Simulation summary

When trigonal Al₄TeSe₂S [P3m1] ([11̄00] axis strained uniaxially by +1.6%) is calculated with PBE+D3(BJ), the unit cell dimension a is 3.812 Å, the unit-cell parameter c is 16.29 Å, the mass density is 3.480 g/cm³, the mean distance to the closest neighbouring atom is 2.474 Å, the minimum first-shell coordination distance d_min of Te is 2.608 Å and the maximum distance from Te to its first-shell neighbors is 2.613 Å. When monoclinic Pt₂TaTe₆ [C2/m] is calculated with r2SCAN+D3(BJ), the unit cell dimension a is 20.48 Å, the cell parameter along the b axis is 3.947 Å, the unit-cell parameter c is 5.969 Å, the mass density is 9.199 g/cm³, the mean distance to the closest neighbouring atom is 2.712 Å and the β (conventional cell) is 90.17 °. We ran PBE on cubic ordered GaAs₀.₇₅P₀.₂₅ [P4̄3m] and found that its unit cell dimension a is 5.688 Å, its mass density is 4.824 g/cm³ and its mean distance to the closest neighbouring atom is 2.440 Å. When trigonal NbTaCN [P3m1] (biaxially strained by +1.2% in the (112̄0) plane) is calculated with PBEsol, the unit cell dimension a is 3.261 Å, the unit-cell parameter c is 5.921 Å, the mass density is 9.262 g/cm³, the mean distance to the closest neighbouring atom is 2.032 Å, the minimum first-shell coordination distance d_min of Nb is 2.045 Å and the maximum distance from Nb to its first-shell neighbors is 2.108 Å.